Computed values

crystal; case; functional; average distance between the defect C and its 3 neighbouring Ge atoms in a supercell of 64 lattice sites sampled at a single k-point [Å]
germanium-I; substitutional Bi dopant paired with a substitutional C dopant (Bi_Ge–C_Ge), experimental lattice constants, q = +1, C_3v point group; HSE06 hybrid DFT; 2.077